Within r2SCAN, Ru replacing N in NV in #187 (Δμ_i ≤ 0 and vacancy E_f ≥ 0 as the only bounds on the rich limits, no limits from other compounds) (remark: not checked against measurements) is found to have a solution energy (V-rich, Ru from bulk Ru) of 7.10 eV and a solution energy (N-rich, Ru from bulk Ru) of 9.81 eV.